First-principles data

compound  method  remark  κAF(300 K) [W/(m K)]  thermal diffusivity a (T = 300 K) [mm²/s]
a-SnZrOx (Sn:Zr = 71:29)  r2SCAN+rVV10  a learned potential made the glass; this method failed its lab check; its conductivities tend to be low  0.882  0.361
a-Ti0.42Bi0.33Nb0.25Ox  r2SCAN+rVV10  a learned potential made the glass; this method failed its lab check; its conductivities tend to be low  0.789  0.337
a-Ge–Sb–Te (14 at.% Ge, 24 at.% Sb and 62 at.% Te)  r2SCAN+rVV10  a learned potential made the glass; this method failed its lab check; its conductivities tend to be low  0.152  0.129
a-Hf0.73Nb0.17La0.1Ox  r2SCAN+rVV10  a learned potential made the glass; this method failed its lab check; its conductivities tend to be low  0.808  0.329
a-Ge–Sb–P–Te (23 at.% Ge, 28 at.% Sb, 14 at.% P and 35 at.% Te)  r2SCAN+rVV10  a learned potential made the glass; this method failed its lab check; its conductivities tend to be low  0.164  0.125
a-AlSiZrOx (Al:Si:Zr = 76:12:12)  r2SCAN+rVV10  a learned potential made the glass; this method failed its lab check; its conductivities tend to be low  1.26  0.527
a-SiBNH (atomic ratio Si:B:N:H = 23:29:25:23, 1.845 g/cc)  r2SCAN+rVV10  a learned potential made the glass; this method failed its lab check; its conductivities tend to be low  0.708  0.422
a-HfAlOx (Hf:Al = 90:10)  r2SCAN+rVV10  a learned potential made the glass; this method failed its lab check; its conductivities tend to be low  0.842  0.331
a-InSiWOx (In:Si:W = 83:10:7)  r2SCAN+rVV10  a learned potential made the glass; this method failed its lab check; its conductivities tend to be low  0.689  0.288
a-Ge0.44Nb0.32Si0.24Ox  r2SCAN+rVV10  a learned potential made the glass; the cells have voids; this method failed its lab check; its conductivities tend to be low  0.605  0.335
amorphous Hf57W38La5 oxide  r2SCAN+rVV10  a learned potential made the glass; this method failed its lab check; its conductivities tend to be low  0.579  0.268
a-Hf0.51Al0.29Ta0.2Ox  r2SCAN+rVV10  a learned potential made the glass; this method failed its lab check; its conductivities tend to be low  0.769  0.319
a-Al0.66Nb0.27Hf0.07Ox  r2SCAN+rVV10  a learned potential made the glass; this method failed its lab check; its conductivities tend to be low  1.13  0.457
a-Si-Y-O-N (cation ratio Si:Y = 72:28, N/(N+O) = 0.6)  r2SCAN+rVV10  a learned potential made the glass; this method failed its lab check; its conductivities tend to be low  0.899  0.441
a-Hf0.75Ta0.2La0.05Ox  r2SCAN+rVV10  a learned potential made the glass; this method failed its lab check; its conductivities tend to be low  0.810  0.326
a-Sc0.36Al0.35Hf0.29Ox  r2SCAN+rVV10  a learned potential made the glass; this method failed its lab check; its conductivities tend to be low  1.01  0.400
a-Hf0.59Ti0.24Ta0.17Ox  r2SCAN+rVV10  a learned potential made the glass; this method failed its lab check; its conductivities tend to be low  0.844  0.334
a-Ge–S (32 at.% Ge and 68 at.% S)  r2SCAN+rVV10  a learned potential made the glass; this method failed its lab check; its conductivities tend to be low  0.209  0.166
a-Zn0.42Ga0.3Sn0.28Ox  r2SCAN+rVV10  a learned potential made the glass; this method failed its lab check; its conductivities tend to be low  0.792  0.307
a-In–Sn–S (11 at.% In, 7 at.% Sn and 82 at.% S)  r2SCAN+rVV10  a learned potential made the glass; this method failed its lab check; its conductivities tend to be low  0.194  0.134
amorphous As5Se67Te28  r2SCAN+rVV10  a learned potential made the glass; this method failed its lab check; its conductivities tend to be low  0.135  0.108
amorphous Hf71Ti29 oxide  r2SCAN+rVV10  a learned potential made the glass; this method failed its lab check; its conductivities tend to be low  0.863  0.334
a-Zr0.5Ti0.3La0.2Ox  r2SCAN+rVV10  a learned potential made the glass; this method failed its lab check; its conductivities tend to be low  0.961  0.387
amorphous Si91Zr9 oxynitride with 39% N  r2SCAN+rVV10  a learned potential made the glass; this method failed its lab check; its conductivities tend to be low  0.981  0.520
a-Al0.7Nb0.24La0.06Ox  r2SCAN+rVV10  a learned potential made the glass; this method failed its lab check; its conductivities tend to be low  1.05  0.448
amorphous Ge27Te36Se27S10  r2SCAN+rVV10  a learned potential made the glass; this method failed its lab check; its conductivities tend to be low  0.135  0.111
a-SiCaOx (Si:Ca = 89:11)  r2SCAN+rVV10  a learned potential made the glass; this method failed its lab check; its conductivities tend to be low  0.919  0.525
a-Sn–Ge–Se (15 at.% Sn, 21 at.% Ge and 64 at.% Se)  r2SCAN+rVV10  a learned potential made the glass; this method failed its lab check; its conductivities tend to be low  0.154  0.118
a-Zr0.5Hf0.42La0.08Ox  r2SCAN+rVV10  a learned potential made the glass; this method failed its lab check; its conductivities tend to be low  0.908  0.363
amorphous hafnium titanium oxide (Ti/(Hf+Ti) = 0.21)  r2SCAN+rVV10  a learned potential made the glass; this method failed its lab check; its conductivities tend to be low  0.852  0.331
a-Si-Al-La-O-N (cation ratio Si:Al:La = 51:34:15, N/(N+O) = 0.39)  r2SCAN+rVV10  a learned potential made the glass; this method failed its lab check; its conductivities tend to be low  0.960  0.457
amorphous Ge24Te44Se32  r2SCAN+rVV10  a learned potential made the glass; this method failed its lab check; its conductivities tend to be low  0.128  0.107